Calculated properties

Formula  Symmetry  Theory  Result
Be₂LaLiH₈  P-3  r²SCAN  mean Bader basin volume (Li) 3.6 Å³; mean Bader basin volume (La) 19.9 Å³; mean Bader basin volume (Be) 2.1 Å³; mean Bader basin volume (H) 11.2 Å³
Zr₃Cu₂Tl₂S₈  C2/m  r²SCAN  field gradient Vzz (Tl) -4.85 ×10²¹ V/m²; field gradient's asymmetry (Tl) 0.28; field gradient Vzz (Cu) 0.36 ×10²¹ V/m²; field gradient's asymmetry (Cu) 0.70; quadrupole coupling size (Cu) 1.91 MHz; highest NQR line (Cu) 1.03 MHz
ScCsGeSe₃  P2₁/m  r2SCAN+rVV10  mean Bader basin volume (Cs) 36.7 Å³; mean Bader basin volume (Sc) 10.7 Å³; mean Bader basin volume (Ge) 19.0 Å³; mean Bader basin volume (Se) 35.4 Å³
PdLa₂Te₃  Pnma  r2SCAN+rVV10  nearest neighbours (Pd–Te) 2.63 Å; nearest neighbours (La–Te) 3.27 Å
Sr2HfRuO6  I4/m  HSE06  computed band gap 0.8 eV
Y2ZrIr3  P63/mmc  r²SCAN  electrons per atom (filled shells, Y 4d) 2.1; band centre from the Fermi level (filled shells, Y 4d) -2.60 eV; electrons per atom (filled shells, Zr 4d) 3.1; band centre from the Fermi level (filled shells, Zr 4d) -2.78 eV; electrons per atom (filled shells, Ir 5d) 8.0; band centre from the Fermi level (filled shells, Ir 5d) -2.91 eV
AlTa₂B  P6₃/mmc  r²SCAN  plasma frequency 4.16 eV; rms Fermi velocity 6.46 ×10⁵ m/s; resistivity times mean free path 19.3 ×10⁻¹⁶ Ω m²; lowest plasma frequency 4.03 eV; highest plasma frequency 4.23 eV; resistivity times mean free path along best axis 18.6 ×10⁻¹⁶ Ω m²
Ni₂Dy₅Sb  I4/mcm  r²SCAN  width of hyperbolic range 0.00 eV; mean interband ε2 from 800 to 2500 nm 38
Bi₂CuPd₅  Pmma  r²SCAN  electrons per atom (filled shells, Bi 6p) 3.1; band centre from the Fermi level (filled shells, Bi 6p) -4.23 eV
Ni2Rh3Pt4  C2/m  r²SCAN  volume 14 Å³ per atom
Al₂ZnTi₃  P4/mmm  r²SCAN  volume 16 Å³ per atom
Cu₂RbCsSe₂  P2₁/m  r2SCAN+rVV10  nearest neighbours (Cu–Se) 2.27 Å; nearest neighbours (Rb–Se) 3.44 Å; nearest neighbours (Cs–Se) 3.57 Å